DFT results

Li$_{2}$Na$_{2}$B$_{2}$O$_{5}$(110) surface (Cmcm, no. 63) (terminated by a half-occupied layer of Na over Na) was studied in r2SCAN, where its surface energy equals 0.60 J/m^2.

Within r2SCAN, the (21-34) surface of Sr3MoO6 (R-3) (ending in Sr over SrO6, Sr and 2 Mo) is found to have a surface energy of 0.78 J/m^2.

MnBaPF(101) surface (P4/nmm, no. 129) (terminated by P over MnF) was studied in r2SCAN, where its surface energy equals 0.80 J/m^2.

Sn$_{2}$KBr$_{5}$(102) surface (I4/mcm, no. 140) (terminated by Sn over Br) was studied in r²SCAN+rVV10, where its surface energy equals 0.19 J/m^2.

barium metaniobate(001) surface (Pmma, no. 51) (terminated by 2 O over Nb$_{2}$O$_{2}$) was studied in r2SCAN, where its surface energy equals 0.97 J/m^2.

Cu$_{6}$TlS$_{4}$(103) surface (I4/mmm, no. 139) (terminated by S over Cu) was studied in r2SCAN, where its surface energy equals 0.30 J/m^2.

Pt$_{3}$Ni(10$\bar{1}$1) surface (P6$_{3}$/mmc, no. 194) (terminated by NiPt over 2 Pt) was studied in r2SCAN, where its surface energy equals 1.76 J/m^2.

Within r2SCAN, Ru$_{6}$MnSi$_{5}$(100) surface (Cmmm, no. 65) (terminated by Ru6MnSi5 over Ru6MnSi5) is found to have a surface energy of 1.92 J/m^2.

C$_{18}$H$_{10}$CuN$_{4}$O$_{4}$(01$\bar{2}$) surface (P$\bar{1}$, no. 2) (terminated by H (out of OH$_{2}$) over H, C, OH (out of OH$_{2}$) and NH) was studied in r²SCAN+rVV10, where its surface energy equals 0.26 J/m^2.

Within r2SCAN, the (100) surface of B2 ScPt (Pm-3m) (ending in half a plane of Pt over Sc) is found to have a surface energy of 1.66 J/m^2.

Within r2SCAN, ZnMg$_{5}$(100) surface (P4/mmm, no. 123) (terminated by a half-occupied layer of Mg$_{2}$Zn over 3 Mg) is found to have a surface energy of 0.81 J/m^2.

Ruddlesden–Popper Co$_{3}$La$_{4}$O$_{10}$(10$\bar{1}$) surface (P2$_{1}$/c, no. 14) (terminated by O (out of LaO$_{2}$) over La$_{0.5}$O$_{0.5}$ (out of LaO$_{2}$), La$_{0.5}$O$_{1.5}$ (out of LaO$_{2}$), Co, LaO (out of LaO$_{2}$), O, Co, O, LaO$_{2}$, Co, LaO$_{2}$, LaO$_{2}$, Co, LaO$_{2}$ and O) was studied in r2SCAN, where its surface energy equals 1.42 J/m^2.

Within r²SCAN+U, perovskite TiSmO$_{3}$(010) surface (terminated by a half-occupied layer of SmO over O) is found to have a surface energy of 2.06 J/m^2.

The (10-10) surface of YCuIn (P-62m) (ending in half a plane of YCuIn over In) was studied in r2SCAN, where its surface energy equals 1.41 J/m^2.

Within r2SCAN, VSrHTeO$_{6}$(100) surface (P2$_{1}$/c, no. 14) (terminated by SrHO over O) is found to have a surface energy of 0.47 J/m^2.

digallium triselenide(110) surface (I4$_{1}$md, no. 109) (terminated by a half-occupied layer of Ga$_{2}$Se$_{2}$ over Se) was studied in r²SCAN+rVV10, where its surface energy equals 0.48 J/m^2.